Computed values

According to PBEsol on r2SCAN geometries, K diffusion by exchange with a vacancy in Mo2C (No. 60) (on the Mo site, paired with a V_Mo, axes a < c < b) (remark: not checked against measurements; activation energies built on it missed their lab check) has a migration energy along [20-1] of 4.75 eV, an upper bound on the migration barrier for three-dimensional diffusion of 4.85 eV and a peak energy of the highest impurity–vacancy exchange step, measured from the most strongly bound impurity–vacancy pair of 3.83 eV.
According to PBEsol on r2SCAN geometries, interstitial Au diffusion in TiSi2 (No. 63) (a < c < b) (remark: not checked against measurements) has a migration energy along [100] of 1.42 eV, an in-plane migration barrier, (010) plane of 1.43 eV, an upper bound on the migration barrier for three-dimensional diffusion of 2.80 eV and a highest saddle-point energy along the Au diffusion path relative to bulk Au of 5.39 eV.
According to RPBE on r2SCAN geometries, Si migration by the interstitial mechanism in Nb4N3 (I4/mmm) (remark: not checked against measurements) has an in-plane migration barrier, (001) plane of 3.33 eV, an upper bound on the migration barrier for three-dimensional diffusion of 3.63 eV and a highest saddle-point energy along the Si diffusion path relative to bulk Si of 6.26 eV.
At the PBEsol on r2SCAN geometries level, Fe diffusion by exchange with a vacancy in TaC (No. 225) (substitutional on the C site, paired with V_C) (remark: not checked against measurements; activation energies built on it missed their lab check) shows a migration barrier in all three dimensions of 2.36 eV and a peak energy of the highest impurity–vacancy exchange step, measured from the most strongly bound impurity–vacancy pair of 1.46 eV.
According to RPBE on r2SCAN geometries, Na diffusion by exchange with a vacancy in ZrC (No. 225) (substitutional on the Zr site, paired with V_Zr) (remark: not checked against measurements; activation energies built on it missed their lab check) has a migration barrier in all three dimensions of 5.37 eV and a peak energy of the highest impurity–vacancy exchange step, measured from the most strongly bound impurity–vacancy pair of 4.96 eV.
At the PBEsol on r2SCAN geometries level, Re diffusion by exchange with a vacancy in NiAl (No. 221) (substitutional on the Al site, paired with V_Al) (remark: not checked against measurements; an upper bound; activation energies built on it missed their lab check) shows a migration barrier in all three dimensions of 2.33 eV and a peak energy of the highest impurity–vacancy exchange step, measured from the most strongly bound impurity–vacancy pair of 1.71 eV.
At the DFT (r2SCAN) level, Mg migration by the vacancy mechanism in BN (F-43m) (path: the lowest for long-range travel, on B's site, paired with a vacancy of B, charge -4) (remark: the pair may not be bound; not checked against measurements) shows a diffusion barrier of 3.19 eV, a volume of migration, defined as +∂Em/∂p of 0.7 Å^3, a lowest slope of migration energy vs. tensile biaxial strain in the (001) plane among hop orientations of -144 meV/%, a strain derivative of the migration barrier for biaxial strain in the (001) plane (tensile positive), maximum over orientations of 159 meV/%, a minimum strain derivative of the migration barrier over orientations, uniaxial stress along [110] (tensile strain positive) of -131 meV/% and an upper limit over orientations of the slope of hopping barrier versus tensile strain, uniaxial loading along [110] of 92 meV/%.
According to RPBE on r2SCAN geometries, Cd diffusion by exchange with a vacancy in Ir (No. 225) (substitutional on the Ir site, paired with V_Ir) (remark: not checked against measurements) has a migration barrier in all three dimensions of 2.39 eV, a peak energy of the highest impurity–vacancy exchange step, measured from the most strongly bound impurity–vacancy pair of 0.76 eV and a vacancy–solute binding energy, positive for attraction of 0.26 eV.